Calculated properties

1. α-quartz silica, Nb substituting for Si, total magnetic moment 0 μB for q = +1 and 1 μB for q = 0: DD-r2SCAN mass-weighted displacement ΔQ between charge states +1 and 0 3.16 amu^½ Å, maximum displacement of any atom between the q = +1 and q = 0 geometries 0.32 angstrom
2. InGaZnO₄ (IGZO) (P2/m), vanadium substituting for Ga, ordered cation arrangement, net magnetization 0 μB (q = +2), 1 μB (q = +1): DD-r2SCAN mass-weighted displacement ΔQ between charge states +2 and +1 2.54 amu^½ Å, maximum displacement of any atom between the q = +2 and q = +1 geometries 0.14 angstrom
3. AlN (aluminum nitride), vacant N site, total magnetic moment 0 μB for q = +1 and 1 μB for q = 0: r2SCAN mass-weighted displacement ΔQ between charge states +1 and 0 1.74 amu^½ Å, maximum displacement of any atom between the q = +1 and q = 0 geometries 0.14 angstrom
4. 4H-silicon carbide, Ta interstitial, total magnetic moment 1 μB for q = 0 and 0 μB for q = -1: DD-r2SCAN mass-weighted displacement ΔQ between charge states 0 and -1 1.04 amu^½ Å, maximum displacement of any atom between the q = 0 and q = -1 geometries 0.09 angstrom
5. beta-Si3N4 (P63/m), O on N's site, on the N site with 3 Si neighbours at a mean 1.73 Å, net spin 0 μB at charge +1 and 1 μB at charge 0: HSE06 (remark: one charge is never the lowest (negative U)) mass-weighted displacement ΔQ between charge states +1 and 0 6.13 amu^½ Å, maximum displacement of any atom between the q = +1 and q = 0 geometries 1.10 angstrom
6. AlAs (aluminum arsenide), Co substituting for Al, total magnetic moment 2 μB for q = 0 and 3 μB for q = -1: HISS mass-weighted displacement ΔQ between charge states 0 and -1 1.55 amu^½ Å, maximum displacement of any atom between the q = 0 and q = -1 geometries 0.08 angstrom
7. monoclinic zirconia (P2₁/c), In substituting for Zr, total magnetic moment 1 μB for q = 0 and 0 μB for q = -1: HSE06 (remark: the same atoms are lower as another defect) mass-weighted displacement ΔQ between charge states 0 and -1 2.69 amu^½ Å, maximum displacement of any atom between the q = 0 and q = -1 geometries 0.24 angstrom
8. monoclinic HfO2 (P21/c), Te on O's site, on the O site with 4 Hf neighbours at a mean 2.20 Å, net spin 1 μB at charge +5 and 0 μB at charge +4, in a metastable form at charge +4: HISS (remark: it has rearranged away from the named sites; one charge is never the lowest (negative U); an unsure charge correction) mass-weighted displacement ΔQ between charge states +5 and +4 3.45 amu^½ Å, maximum displacement of any atom between the q = +5 and q = +4 geometries 0.28 angstrom
9. Ge (germanium), substitutional Co, total magnetic moment 1 μB for q = 0 and 2 μB for q = -1: r2SCAN (remark: may be a broken-symmetry spin state; depends on the cell's size) mass-weighted displacement ΔQ between charge states 0 and -1 1.52 amu^½ Å, maximum displacement of any atom between the q = 0 and q = -1 geometries 0.05 angstrom
10. diamond cubic Si (Fd-3m), As on Si's site next to a vacancy of Si, net spin 1 μB at charge 0 and 0 μB at charge -1: HISS (remark: the spin is unsure) mass-weighted displacement ΔQ between charge states 0 and -1 4.35 amu^½ Å, maximum displacement of any atom between the q = 0 and q = -1 geometries 0.45 angstrom
11. zinc-blende SiGe (F4̄3m), vacant Ge site, chemically ordered alloy, total spin moment of 1 μ_B in the -1 charge state and 2 μ_B in the -2 charge state: HISS (remark: the same atoms are lower as another defect; the spin is unsure) mass-weighted displacement ΔQ between charge states -1 and -2 3.57 amu^½ Å, maximum displacement of any atom between the q = -1 and q = -2 geometries 0.23 angstrom
12. GaN (gallium nitride), N-on-Ga antisite defect, net magnetization 0 μB (q = 0), 1 μB (q = -1), metastable geometry for q = 0: HSE06 mass-weighted displacement ΔQ between charge states 0 and -1 2.90 amu^½ Å, maximum displacement of any atom between the q = 0 and q = -1 geometries 0.45 angstrom